DFT results

1. intermetallic Sc2TlGa5 (Cmmm): r2SCAN density 7.29 g/cm³, energy above competing phases 104 meV/atom, cohesive energy 3.43 eV/atom, states at Fermi level 0.43 per eV per atom
2. CsSn2O3F3 (F222): r2SCAN density 5.18 g/cm³, cohesive energy 4.33 eV/atom
3. CsGdCdTe3 (Cmcm): PBE density 5.48 g/cm³, energy above competing phases -20 meV/atom, cohesive energy 3.19 eV/atom; vs measured: density = 5.829 g/cm³ (orthorhombic, calculated from X-ray cell)
4. Rb4SnSeCl4 (C2/m): r²SCAN+rVV10 density 3.34 g/cm³, energy above competing phases 57 meV/atom, cohesive energy 3.34 eV/atom
5. Yb2SiO4 (C2/m): r2SCAN density 8.34 g/cm³, cohesive energy 6.07 eV/atom
6. potassium sodium manganese oxide KNaMn2O4 (P21/m): r²SCAN+U+rVV10 density 4.08 g/cm³, energy above competing phases 41 meV/atom
7. SbO(AsO4) (C2/c): r2SCAN density 4.89 g/cm³, energy above competing phases 9 meV/atom, cohesive energy 4.18 eV/atom
8. Cl2O·H2O (Imm2): r²SCAN+D4 density 1.50 g/cm³, energy above competing phases 168 meV/atom
9. Li2LaAs2 (P-3m1): r2SCAN density 4.32 g/cm³, energy above competing phases 146 meV/atom, cohesive energy 3.61 eV/atom, states at Fermi level 0.76 per eV per atom
10. Bi2ReO6F (Cc): r²SCAN+rVV10 density 8.52 g/cm³, energy above competing phases 35 meV/atom, cohesive energy 4.81 eV/atom
11. intermetallic Na2AuBi (P63/mmc): r2SCAN density 7.06 g/cm³, energy above competing phases 43 meV/atom, cohesive energy 2.37 eV/atom, states at Fermi level 0.05 per eV per atom
12. radium manganese oxide RaMnO2 (C2/c): r²SCAN+U density 7.13 g/cm³, energy above competing phases 53 meV/atom
13. Ba5(O2)4(OH)2 (P1): r2SCAN density 5.30 g/cm³, cohesive energy 4.57 eV/atom
14. Fe3B (Cmcm): PBE density 7.61 g/cm³, energy above competing phases 18 meV/atom, cohesive energy 5.46 eV/atom, states at Fermi level 0.79 per eV per atom; vs measured: Fe3B (phase not stated): density = 7.383 g/cm³ (X-ray)
15. cadmium gallium antimonide Cd3GaSb3 (Cc): r²SCAN+rVV10 density 6.18 g/cm³, energy above competing phases 82 meV/atom, cohesive energy 2.22 eV/atom, states at Fermi level 0.04 per eV per atom
16. zirconium tantalum aluminum boride Zr2TaAlB8 (P6/mmm): r2SCAN density 6.92 g/cm³, energy above competing phases 52 meV/atom, cohesive energy 6.73 eV/atom, states at Fermi level 0.20 per eV per atom
17. lutetium hafnium nitride LuHf3N5 (Cm): r²SCAN+rVV10 density 10.86 g/cm³, energy above competing phases 66 meV/atom, cohesive energy 7.35 eV/atom
18. lanthanum iodide LaI2 (R-3m): r²SCAN+rVV10 density 5.42 g/cm³, energy above competing phases 73 meV/atom, cohesive energy 3.96 eV/atom, states at Fermi level 0.69 per eV per atom
19. barium iron oxide BaFe2O3 (Immm): r²SCAN+U density 6.04 g/cm³
20. intermetallic Mg2Ni3Be (R-3m): r2SCAN density 5.27 g/cm³, energy above competing phases 30 meV/atom, cohesive energy 3.75 eV/atom, states at Fermi level 0.57 per eV per atom
21. Tl2HgSnSe4 (I-42m): r²SCAN+rVV10 density 7.76 g/cm³, energy above competing phases -14 meV/atom, cohesive energy 2.90 eV/atom; vs measured: density = 7.7871 g/cm³ (tetragonal, X-ray density)
22. La2OS (R-3m): PBE density 6.41 g/cm³, energy above competing phases 79 meV/atom, cohesive energy 6.10 eV/atom, states at Fermi level 0.34 per eV per atom
23. nickel iron fluoride Ni2Fe3F10 (C2/m): r²SCAN+U density 4.34 g/cm³, energy above competing phases 32 meV/atom
24. B2 FeCo: r2SCAN density 8.34 g/cm³, cohesive energy 4.91 eV/atom, states at Fermi level 0.317 per eV per atom; vs measured: density = 8.2 g/cm³ (wairauite)